First-principles data

## wurtzite GaN (P63mc), Sc on Ga's site next to a vacancy of N, charge -1, spin 1, about Cs symmetry, nucleus: Ga with 4 N at 1.94 to 1.95 Å, 5.08 Å from the atom with the most spin
r2SCAN on HSE06 geometries results
remark: the ground state is unsure; the isotropic part lacks core polarization; in a test radical the isotropic part was over 25% off the all-electron value
isotropic ⁶⁹Ga hyperfine coupling a: 44.2 MHz
axial ⁶⁹Ga hyperfine coupling b (A∥ = a + 2b): 2.61 MHz

## beta-gallia, Ga-site Re, charge +3, spin 1/2, on the Ga site with 6 O at a mean 2.00 Å, about Cs symmetry, nucleus: Ga with 4 O at 1.81 to 1.94 Å, 3.53 Å from the atom with the most spin, mean of 2 alike
PBEsol on HSE06 geometries results
remark: the isotropic part lacks core polarization
isotropic ⁶⁹Ga hyperfine coupling a: 14.2 MHz
axial ⁶⁹Ga hyperfine coupling b (A∥ = a + 2b): 1.13 MHz

## zinc-blende gallium(III) arsenide, As-site O neighboring Ga-site Si, charge -1, spin 1/2, about Cs symmetry, nucleus: Ga with 3 As at 2.53 to 2.69 Å and 1 Ga at 2.84 Å, with the most spin, mean of 2 alike
r2SCAN on HSE06 geometries results
remark: this charge is never the stable one; the isotropic part lacks core polarization; in a test radical the isotropic part was over 25% off the all-electron value
isotropic ⁶⁹Ga hyperfine coupling a: 2464 MHz
axial ⁶⁹Ga hyperfine coupling b (A∥ = a + 2b): 18.3 MHz

## zinc-blende gallium(III) phosphide (F-43m), P-site N neighboring Ga-site Si, charge 0, spin 1/2, about Cs symmetry, nucleus: Ga with 4 P at 2.35 to 2.42 Å, 4.08 Å from the atom with the most spin
DD-PBE0 on HSE06 geometries results
remark: probably depends on the cell's size; rough, as it's sensitive to the k-mesh; the isotropic part lacks core polarization
isotropic ⁶⁹Ga hyperfine coupling a: 76.7 MHz
axial ⁶⁹Ga hyperfine coupling b (A∥ = a + 2b): 2.57 MHz

## zinc-blende Si0.5Ge0.5, Si-site Ga neighboring interstitial H, an ordered alloy, charge -1, spin 1/2, about Cs symmetry, nucleus: Ga with 4 Ge at 2.40 to 2.41 Å, part of the defect, 4.36 Å from the atom with the most spin
r2SCAN on HSE06 geometries results
remark: this charge is never the stable one; probably depends on the cell's size; the isotropic part lacks core polarization; in a test radical the isotropic part was over 25% off the all-electron value
isotropic ⁶⁹Ga hyperfine coupling a: -3.34 MHz
axial ⁶⁹Ga hyperfine coupling b (A∥ = a + 2b): -0.70 MHz

## rutile GeO2 (P42/mnm), Ga on Ge's site next to Si on Ge's site, charge +1, spin 1, about Cs symmetry, nucleus: Ga with 6 O at 1.87 to 2.10 Å, part of the defect, 2.1 Å from the atom with the most spin
PBEsol on HSE06 geometries results
remark: not a gapped ground state in this method; the isotropic part lacks core polarization
isotropic ⁶⁹Ga hyperfine coupling a: -27.6 MHz
axial ⁶⁹Ga hyperfine coupling b (A∥ = a + 2b): -0.47 MHz

## rutile (titania), Ti-site Al neighboring Ti-site Ga, charge -1, spin 1/2, about C1 symmetry, nucleus: Ga with 6 O at 1.94 to 2.06 Å, part of the defect, 2.06 Å from the atom with the most spin
DFT-HSE06 results
remark: this charge is never the stable one; the isotropic part lacks core polarization
isotropic ⁶⁹Ga hyperfine coupling a: -51.3 MHz
axial ⁶⁹Ga hyperfine coupling b (A∥ = a + 2b): -0.86 MHz

## wurtzite aluminum nitride, Al-site Ga neighboring Al-site Zr, charge 0, spin 1/2, about Cs symmetry, nucleus: Ga with 4 N at 1.92 to 1.96 Å, part of the defect, 3.32 Å from the atom with the most spin
PBEsol on HSE06 geometries results
remark: the isotropic part lacks core polarization
isotropic ⁶⁹Ga hyperfine coupling a: 138 MHz
axial ⁶⁹Ga hyperfine coupling b (A∥ = a + 2b): 4.32 MHz